Computed values

We ran HSE06 on K on Ga's site in beta-Ga2O3 [C2/m] (on the Ga site with 6 O neighbours at a mean 2.00 Å, net spin 0 μB at charge 0 and 1 μB at charge -1) (remark: a lower electronic state was found; one charge is never the lowest (negative U); from an extrapolated curve; such barriers missed their lab check, and real ones can be far lower) and found that its activation barrier for capture of an electron at charge 0, Marcus model is 0.06 eV.
When boron incorporated on the silicon sublattice next to a silicon vacancy (B_Si–V_Si) in zinc-blende SiGe (ordered compound, not a random alloy, M_tot(q = 0) = 1 μB, M_tot(q = -1) = 2 μB) is calculated with HSE06 (remark: the spin is unsure; such barriers missed their lab check, and real ones can be far lower), the activation barrier for capture of an electron at charge 0, Marcus model is 0.65 eV and the Marcus barrier for hole capture in charge state -1 is 0.15 eV.
When beryllium incorporated on the aluminum sublattice (Be_Al) in corundum (aluminum oxide) (total magnetic moment 1 μB for q = 0 and 0 μB for q = -1) is calculated with HISS (remark: such barriers missed their lab check, and real ones can be far lower), the Marcus barrier for hole capture in charge state -1 is 0.00 eV.
When iron incorporated on the silicon sublattice (Fe_Si) in sinoite (disilicon dinitride oxide) (total magnetic moment 4 μB for q = 0 and 5 μB for q = -1) is calculated with r2SCAN (remark: such barriers missed their lab check, and real ones can be far lower), the Marcus barrier for hole capture in charge state -1 is 0.03 eV.
When Zn on Hf's site in HfSiO4 [I41/amd] (net spin 2 μB at charge +2 and 1 μB at charge +1) is calculated with HSE06 (remark: the same atoms are lower as another defect; from an extrapolated curve; such barriers missed their lab check, and real ones can be far lower), the Marcus barrier for hole capture in charge state +1 is 0.23 eV.
When aluminum incorporated on the silicon sublattice next to zirconium incorporated on the silicon sublattice (Al_Si–Zr_Si) in alpha-quartz silica (total magnetization (μB): 2 for q = +1, 1 for q = 0, metastable minimum for q = +1) is calculated with DD-r2SCAN (remark: the same atoms are lower as another defect; a real capture probably passes through an excited state; such barriers missed their lab check, and real ones can be far lower), the Marcus barrier for hole capture in charge state 0 is 0.01 eV.
When zinc incorporated on the indium sublattice (Zn_In) in bixbyite indium(III) oxide (In site, CN = 6 (O), d_avg = 2.19 Å, M = 2 μB (q = +1), 1 μB (q = 0)) is calculated with HISS (remark: the same atoms are lower as another defect; the carrier changes its orbital on the way; such barriers missed their lab check, and real ones can be far lower), the activation barrier for capture of an electron at charge +1, Marcus model is 0.35 eV.
When silicon on the nitrogen site next to the hydrogen interstitial (Si_N–H_i) in β-silicon nitride (N site surrounded by 3 Si atoms averaging 1.74 Å away, m_tot(q = +2) = 0 μB, m_tot(q = +1) = 1 μB, q = +2 not in its ground-state configuration) is calculated with r2SCAN (remark: one charge is never the lowest (negative U); the pair isn't bound at some charges; such barriers missed their lab check, and real ones can be far lower), the activation barrier for capture of an electron at charge +2, Marcus model is 1.30 eV, the hole capture barrier Eb (classical, CCD, initial charge state q = +1) is 0.05 eV and the Marcus barrier for hole capture in charge state +1 is 0.06 eV.
When a substitutional beryllium atom next to a substitutional oxygen atom (Be_C–O_C) in carbon [Fd-3m, No. 227] (total magnetic moment 1 μB for q = +1 and 0 μB for q = 0) is calculated with HSE06 (remark: such barriers missed their lab check, and real ones can be far lower), the Marcus barrier for hole capture in charge state 0 is 0.00 eV.
When silicon incorporated on the hafnium sublattice next to the hydrogen interstitial (Si_Hf–H_i) in monoclinic hafnia (total magnetic moment 1 μB for q = 0 and 0 μB for q = -1) is calculated with HSE06 (remark: one charge is never the lowest (negative U); one vibration describes it poorly; the host also self-traps holes; such barriers missed their lab check, and real ones can be far lower), the Marcus barrier for hole capture in charge state -1 is 0.00 eV.
We ran DD-r2SCAN on nitrogen incorporated on the oxygen sublattice (N_O) in HZO [Pc, No. 7] (2Hf+2Zr-coordinated O site (mean 2.19 Å), net spin polarization 1 μB in the 0 charge state and 0 μB in the -1 charge state, 0 state taken in its metastable configuration) (remark: one charge is never the lowest (negative U); the host also self-traps holes; such barriers missed their lab check, and real ones can be far lower) and found that its Marcus barrier for hole capture in charge state -1 is 0.10 eV.
We ran HISS on Sr on Al's site in wurtzite AlN [P63mc] (net spin 1 μB at charge 0 and 0 μB at charge -1) (remark: such barriers missed their lab check, and real ones can be far lower) and found that its Marcus barrier for hole capture in charge state -1 is 0.18 eV.
When a substitutional gold atom next to interstitial silicon (Au_Si–Si_i) in silicon-I (total magnetic moment 0 μB for q = +1 and 1 μB for q = 0) is calculated with HSE06 (remark: it has rearranged away from the named sites; one charge is never the lowest (negative U); other motions may carry the capture; one vibration describes it poorly; from an extrapolated curve; such barriers missed their lab check, and real ones can be far lower), the Marcus barrier for hole capture in charge state 0 is 1.08 eV.
When Mn on B's site in cubic BAs [F-43m] (net spin 4 μB at charge 0 and 5 μB at charge -1) is calculated with DD-r2SCAN (remark: such barriers missed their lab check, and real ones can be far lower), the Marcus barrier for hole capture in charge state -1 is 0.59 eV.
We ran HSE06 on rhenium incorporated on the tungsten sublattice (Re_W) in 2H-tungsten diselenide (total magnetic moment 0 μB for q = +1 and 1 μB for q = 0) (remark: the carrier changes its orbital on the way; such barriers missed their lab check, and real ones can be far lower) and found that its activation barrier for capture of an electron at charge +1, Marcus model is 0.02 eV, its hole capture barrier Eb (classical, CCD, initial charge state q = 0) is 0.69 eV and its Marcus barrier for hole capture in charge state 0 is 0.75 eV.
We ran r2SCAN on cobalt incorporated on the titanium sublattice (Co_Ti) in anatase titanium dioxide (total magnetization (μB): 3 for q = 0, 4 for q = -1, metastable minimum for q = 0) (remark: the same atoms are lower as another defect; a lower electronic state was found; the carrier changes its orbital on the way; the host also self-traps holes; such barriers missed their lab check, and real ones can be far lower) and found that its Marcus barrier for hole capture in charge state -1 is 0.00 eV.
When chlorine incorporated on the oxygen sublattice (Cl_O) in cubic yttria (total magnetic moment 1 μB for q = 0 and 2 μB for q = -1) is calculated with HSE06 (remark: the carrier changes its orbital on the way; from an extrapolated curve; such barriers missed their lab check, and real ones can be far lower), the activation barrier for capture of an electron at charge 0, Marcus model is 0.11 eV.
We ran DD-r2SCAN on palladium incorporated on the cadmium sublattice (Pd_Cd) in zinc-blende cadmium telluride [F-43m, No. 216] (total magnetic moment 3 μB for q = +1 and 2 μB for q = 0) (remark: such barriers missed their lab check, and real ones can be far lower) and found that its activation barrier for capture of an electron at charge +1, Marcus model is 2.00 eV and its Marcus barrier for hole capture in charge state 0 is 0.00 eV.
When silver incorporated on the silicon sublattice (Ag_Si) in 3C-silicon carbide (total magnetic moment 3 μB for q = 0 and 2 μB for q = -1) is calculated with HISS (remark: the spin is unsure; such barriers missed their lab check, and real ones can be far lower), the activation barrier for capture of an electron at charge 0, Marcus model is 0.27 eV and the Marcus barrier for hole capture in charge state -1 is 2.35 eV.
We ran HSE06 on iridium incorporated on the zinc sublattice (Ir_Zn) in wurtzite zinc oxide [P63mc, No. 186] (total magnetic moment 2 μB for q = +1 and 3 μB for q = 0) (remark: a lower electronic state was found; one vibration describes it poorly; from an extrapolated curve; such barriers missed their lab check, and real ones can be far lower) and found that its activation barrier for capture of an electron at charge +1, Marcus model is 0.34 eV, its hole capture barrier Eb (classical, CCD, initial charge state q = 0) is 0.56 eV and its Marcus barrier for hole capture in charge state 0 is 0.04 eV.
When an aluminum vacancy (V_Al) in rhombohedral LAO [R-3c, No. 167] (total magnetic moment 1 μB for q = 0 and 0 μB for q = -1) is calculated with HSE06 (remark: the same atoms are lower as another defect; one charge is never the lowest (negative U); from an extrapolated curve; such barriers missed their lab check, and real ones can be far lower), the activation barrier for capture of an electron at charge 0, Marcus model is 1.38 eV, the hole capture barrier Eb (classical, CCD, initial charge state q = -1) is 0.01 eV and the Marcus barrier for hole capture in charge state -1 is 0.02 eV.
When S on Ge's site next to Sn on Ge's site in diamond-cubic Ge [Fd-3m] (net spin 0 μB at charge +2 and 1 μB at charge +1) is calculated with HSE06 (remark: such barriers missed their lab check, and real ones can be far lower), the activation barrier for capture of an electron at charge +2, Marcus model is 1.41 eV, the hole capture barrier Eb (classical, CCD, initial charge state q = +1) is 0.44 eV and the Marcus barrier for hole capture in charge state +1 is 0.64 eV.
We ran DD-r2SCAN on copper incorporated on the indium sublattice (Cu_In) in cubic indium phosphide [F-43m, No. 216] (total magnetic moment 2 μB for q = 0 and 1 μB for q = -1) (remark: such barriers missed their lab check, and real ones can be far lower) and found that its Marcus barrier for hole capture in charge state -1 is 0.16 eV.
We ran DD-r2SCAN on silicon incorporated on the gallium sublattice next to an indium vacancy (Si_Ga–V_In) in IGZO [P2/m, No. 10] (ordered cation arrangement, at the In site with 6 O nearest neighbours, mean distance 2.19 Å, net magnetization 2 μB in charge state 0 and 1 μB in charge state -1) (remark: one charge is never the lowest (negative U); the same atoms are lower as another defect; such barriers missed their lab check, and real ones can be far lower) and found that its activation barrier for capture of an electron at charge 0, Marcus model is 0.27 eV and its Marcus barrier for hole capture in charge state -1 is 0.04 eV.
We ran HSE06 on the hydrogen interstitial (H_i) in zinc-blende gallium phosphide (total magnetization (μB): 1 for q = 0, 0 for q = -1, metastable minimum for q = 0) (remark: one charge is never the lowest (negative U); other motions may carry the capture; such barriers missed their lab check, and real ones can be far lower) and found that its activation barrier for capture of an electron at charge 0, Marcus model is 0.60 eV.
When a sulfur vacancy (V_S) in cubic zinc sulphide (total magnetic moment 0 μB for q = 0 and 1 μB for q = -1) is calculated with HISS (remark: from an extrapolated curve; such barriers missed their lab check, and real ones can be far lower), the activation barrier for capture of an electron at charge 0, Marcus model is 0.06 eV and the Marcus barrier for hole capture in charge state -1 is 1.95 eV.
We ran DD-r2SCAN on Co on Mg's site in MgO [Fm-3m] (net spin 0 μB at charge +1 and 1 μB at charge 0, in a metastable form at charge 0) (remark: the spin is unsure; a lower electronic state was found; a real capture probably passes through an excited state; such barriers missed their lab check, and real ones can be far lower) and found that its activation barrier for capture of an electron at charge +1, Marcus model is 2.06 eV, its hole capture barrier Eb (classical, CCD, initial charge state q = 0) is 0.27 eV and its Marcus barrier for hole capture in charge state 0 is 0.18 eV.
When indium incorporated on the gallium sublattice next to a gallium vacancy (In_Ga–V_Ga) in wurtzite gallium nitride [P63mc, No. 186] (total magnetic moment 2 μB for q = +1 and 3 μB for q = 0) is calculated with HSE06 (remark: the same atoms are lower as another defect; may be a broken-symmetry spin state; the spin is unsure; the carrier changes its orbital on the way; such barriers missed their lab check, and real ones can be far lower), the Marcus barrier for hole capture in charge state 0 is 0.04 eV.
We ran HSE06 on silver incorporated on the titanium sublattice (Ag_Ti) in tetragonal STO [I4/mcm, No. 140] (total magnetic moment 2 μB for q = -1 and 1 μB for q = -2) (remark: the carrier changes its orbital on the way; depends on the cell's size; may include a distortion of the host itself; such barriers missed their lab check, and real ones can be far lower) and found that its activation barrier for capture of an electron at charge -1, Marcus model is 0.16 eV, its hole capture barrier Eb (classical, CCD, initial charge state q = -2) is 0.08 eV and its Marcus barrier for hole capture in charge state -2 is 0.06 eV.
We ran DD-r2SCAN on magnesium incorporated on the zirconium sublattice (Mg_Zr) in monoclinic zirconium dioxide [P21/c, No. 14] (total magnetic moment 0 μB for q = 0 and 1 μB for q = -1) (remark: one charge is never the lowest (negative U); one vibration describes it poorly; the carrier changes its orbital on the way; the host also self-traps holes; from an extrapolated curve; such barriers missed their lab check, and real ones can be far lower) and found that its Marcus barrier for hole capture in charge state -1 is 0.19 eV.
We ran DD-r2SCAN on tin incorporated on the arsenic sublattice (Sn_As) in zinc-blende gallium arsenide [F-43m, No. 216] (total magnetic moment 1 μB for q = 0 and 0 μB for q = -1) (remark: from an extrapolated curve; such barriers missed their lab check, and real ones can be far lower) and found that its activation barrier for capture of an electron at charge 0, Marcus model is 2.19 eV, its hole capture barrier Eb (classical, CCD, initial charge state q = -1) is 0.12 eV and its Marcus barrier for hole capture in charge state -1 is 0.05 eV.
When aluminum incorporated on the germanium sublattice (Al_Ge) in alpha-quartz germania (total magnetization (μB): 2 for q = +1, 1 for q = 0, metastable minimum for q = +1) is calculated with HISS (remark: such barriers missed their lab check, and real ones can be far lower), the Marcus barrier for hole capture in charge state 0 is 0.02 eV.